Computed values

K5H4F (100) surface (Immm), 5.9 Å thick film by r2SCAN => IP 3.6 eV
K3BAs2 (C2/c), (110) surface, 19.0 Å film by r²SCAN+D3(BJ)-ATM+SOC => IP 3.0 eV
VRbO3 (010) surface (Pbcm), 17.0 Å thick film by BLYP => IP 5.8 eV
GaIn4P4As (010) surface (Imm2), 4.1 Å thick film by AM05 => IP 5.1 eV
WZrBaN4 (100) surface (P21/m), 10.9 Å thick film by mTASK => IP 4.4 eV
Hg4CdSeTe4 (010) surface (Imm2), 9.1 Å thick film by HSE06 => IP 5.5 eV
Ga6Te5Se, sheet by HISS (remark: doubtful) => IP 5.8 eV
ScSe2 (001) surface (C2/m), 20.9 Å thick film by LDA => IP 5.2 eV
Zn2CdS3 (010) surface (Cc), 5.9 Å thick film by HSE06 => IP 6.5 eV
Ga2PBi (110) surface (I-42d), 4.2 Å thick film by HISS => IP 5.5 eV
SnHfSr2O6 (100) surface (I4/m), 5.7 Å thick film by r2SCAN => IP 5.6 eV
SnO (P212121), (010) surface, 8.2 Å film by PBEsol => IP 5.3 eV [expt.: SnO (P4/nmm): ionisation energy 4.65 eV (film, p-type, measured in air, photoelectron spectroscopy in air)]
ZnCd2S2Te (11-20) surface (P3m1), 6.2 Å thick film by PBEsol => IP 5.6 eV
VTlCs2Se4 (100) surface (I-42m), 4.2 Å thick film by vdW-DF2 => IP 5.0 eV
Cd3ZnS2Te2 (P3m1), (11-20) surface, 4.3 Å film by r2SCAN => IP 6.1 eV
ScYN2 (110) surface (I41/amd), 16.6 Å thick film by LDA => IP 3.4 eV
ZrCdF6 (001) surface (Fm-3m), 8.4 Å thick film by GAM => IP 9.8 eV
TaFePb2O6 (100) surface (I4/m), 5.6 Å thick film by HSE06 (remark: not the ground state) => IP 5.3 eV
HfBa2Se4 (100) surface (I4/mmm), 5.1 Å thick film by PBEsol => IP 4.8 eV
LaCoPoO6 (P312), (11-20) surface, 5.2 Å film by HSE06 => IP 6.9 eV
Cs2NH5 (010) surface (Cm), 6.6 Å thick film by HSE06 => IP 4.0 eV
chalcopyrite Ga0.5Al0.5As (110) surface, 6.0 Å thick film by HISS+SOC => IP 5.9 eV
CsI2Br (001) surface (Pnma), 14.5 Å thick film by TASK => IP 6.4 eV
EuHBr (100) surface (P4/nmm), 4.1 Å thick film by PBEsol => IP 3.3 eV